DFT results

[PBEsol] ordered W0.8Mo0.2S1.2Te0.8, P substitutional on S (PS) (site 2 of 6) in a sheet, 1 in 18: substitutional energy = 1.92 eV
[HSE06] SnSi5Ge6 (P2), P substitutional on Ge (PGe) (next to 3 Si and 1 Sn), 1 in 12 (remark: doubtful: it includes the strain energy of another functional's geometry): substitutional energy = 0.59 eV